First-principles data

| formula | theory | remark | reaction energy (each species adsorbed separately) [eV] |
|---|---|---|---|
| *CCHCHCHCCHC + *O → *CCHCCHCHCC + *OH on Ru(10-11) | r²SCAN+rVV10//rev-vdW-DF2 | not checked against measurements | 0.67 |